{"formula": "Ru2Al3", "sg": "I4/mmm", "case": "antisite Ru on the Al sublattice, 4e sublattice of Al", "xc": "DFT-PBEsol", "remark": "it's magnetic in only some functionals", "local magnetic moment of the Ru defect atom, positive when parallel to the cell's total moment [μB]": 0.00}